Task: estimate the r²SCAN result for cubic Al10Nb (#227).
Answer: PDOS(EF) of niobium 4d orbitals per eV per atom of Nb 0.65 and PDOS(EF) of aluminum 3p orbitals per eV per atom of Al 0.27